Calculated properties

According to PBEsol on HSE06 geometries, Hf-site Sr next to an O vacancy defect (Sr_Hf–Vac_O) in baddeleyite-type HfO2 (charge +1, spin 1/2, on the O site with 3 Hf at a mean 2.08 Å, about C1 symmetry, nucleus: Hf with 7 O at 2.04 to 2.26 Å, 2.21 Å from the atom with the most spin) (remark: this charge is never the stable one; the isotropic part lacks core polarization) has an isotropic hyperfine coupling constant of ¹⁷⁷Hf of -9.96 MHz and a ¹⁷⁷Hf anisotropic hyperfine parameter b (A∥ = a + 2b) of 0.27 MHz.

At the DD-PBE0 on HSE06 geometries level, Hf-site Ti next to Zr-site Y (Ti_Hf–Y_Zr) in ordered Hf0.5Zr0.5O2 in Pc, #7 (polar orthorhombic phase, Hf and Zr in alternate (001) planes, charge 0, spin 1/2, about C1 symmetry, nucleus: Hf with 7 O at 2.09 to 2.25 Å, 2.11 Å from the atom with the most spin) (remark: hardly checked against measurements for such a metal; a lower, rearranged state exists; the isotropic part lacks core polarization) shows an isotropic hyperfine coupling constant of ¹⁷⁷Hf of -13.6 MHz and a ¹⁷⁷Hf anisotropic hyperfine parameter b (A∥ = a + 2b) of -0.36 MHz.